DFT results

When CsSrH3 (Pm-3m) is calculated with r²SCAN+rVV10, the magnetization M is 0.0 Bohr magnetons per atom.
We ran r²SCAN on Hf₂NbMn₃ (Amm2, #38) (remark: the magnetic order is undecided) and found that its magnetization M is 0.0 Bohr magnetons per atom.
When NbSe₂Cl₂ (P-1, #2) is calculated with r²SCAN+rVV10, the magnetization M is 0.0 Bohr magnetons per atom.
We ran r²SCAN on Fe₃Pt₄Ga (Pmmm, #47) and found that its magnetization M is 1.3 Bohr magnetons per atom.
We ran r²SCAN+rVV10 on CaTi3N4 (Pm-3m) and found that its magnetization M is 0.0 Bohr magnetons per atom.
When murdochite-type Ni6MnO8 (Fm-3m) is calculated with r²SCAN+U+rVV10 (remark: the magnetic order is undecided), the magnetization M is 0.2 Bohr magnetons per atom.
When rubidium hexahydroxostannate(IV) (Rb₂Sn(OH)₆) (R-3, #148) is calculated with r²SCAN+rVV10, the magnetization M is 0.0 Bohr magnetons per atom.
We ran r²SCAN on GaOsO₄ (I4₁md, #109) and found that its magnetization M is 0.0 Bohr magnetons per atom.
We ran r²SCAN+rVV10 on Y₄TiSi₂O₉F₆ (Cmcm, #63) and found that its magnetization M is 0.0 Bohr magnetons per atom.
We ran r²SCAN+U on CaCo₇B₁₆O₃₂ (C2, #5) and found that its magnetization M is 0.1 Bohr magnetons per atom.
When Sr₂₄W₇PO₄₈ (P-1, #2) is calculated with r²SCANh (remark: the magnetic order is undecided), the magnetization M is 0.0 Bohr magnetons per atom.
We ran r²SCAN+D4 on HfTeSe (P3m1, #156) and found that its magnetization M is 0.0 Bohr magnetons per atom.
When ZnPt₃O₆ (Cmmm, #65) is calculated with r²SCAN, the magnetization M is 0.0 Bohr magnetons per atom.
We ran r²SCAN+U on forsterite (dimagnesium silicate) and found that its magnetization M is 0.0 Bohr magnetons per atom.
We ran r²SCAN+rVV10 on Li₂ZnSnS₄ (Pc, #7) and found that its magnetization M is 0.0 Bohr magnetons per atom.
When La2Pt3Si (Pmc21) is calculated with r²SCAN, the magnetization M is 0.0 Bohr magnetons per atom.
We ran r²SCAN on Hg₃Te₂Se (Cc, #9) and found that its magnetization M is 0.0 Bohr magnetons per atom.
When Y₂ZnSe₄ spinel is calculated with r²SCAN, the magnetization M is 0.0 Bohr magnetons per atom.
When NbNiAl (Amm2) is calculated with r²SCAN (remark: the magnetic order is undecided), the magnetization M is 0.2 Bohr magnetons per atom.
We ran r²SCAN on TiMn₆Ge₆ (P6/mmm, #191) and found that its magnetization M is 1.0 Bohr magnetons per atom.
We ran HSE06+D3 on SiAs₄Se₈ (F-43m, #216) and found that its magnetization M is 0.0 Bohr magnetons per atom.
We ran r²SCAN+U on manganese(II) molybdate (MnMoO₄) (P-1, #2) and found that its magnetization M is 0.0 Bohr magnetons per atom.
When Hf5AgSn3 (P63/mcm) is calculated with r²SCAN+rVV10, the magnetization M is 0.0 Bohr magnetons per atom.
We ran r²SCAN on hexagonal close-packed nickel and found that its magnetization M is 0.7 Bohr magnetons per atom. In the lab, Ni (Fm-3m) shows a saturation moment per atom of 0.6 μB (bulk).
We ran HSE on potassium bismuth double tungstate (KBiW₂O₈) (C2/c, #15) and found that its magnetization M is 0.0 Bohr magnetons per atom.
When Mn₆Fe₇ (C2/m, #12) is calculated with r²SCAN, the magnetization M is 1.7 Bohr magnetons per atom.
We ran r²SCANh on PbGa₂₄Si₇C₈N₂₄ (Cm, #8) and found that its magnetization M is 0.0 Bohr magnetons per atom.
We ran r²SCAN on NaAu₄Ga₂ (P2₁/c, #14) and found that its magnetization M is 0.0 Bohr magnetons per atom.
When Ti₈C₇ (Fm-3m, #225) is calculated with r²SCAN, the magnetization M is 0.0 Bohr magnetons per atom.
We ran r²SCAN+rVV10 on Ag2HgGeTe3S (P1) and found that its magnetization M is 0.0 Bohr magnetons per atom.
When beta-zinc molybdenum oxide is calculated with r²SCAN+U+rVV10, the magnetization M is 0.0 Bohr magnetons per atom.
We ran r²SCAN on PdZn₄ (I4/m, #87) and found that its magnetization M is 0.0 Bohr magnetons per atom.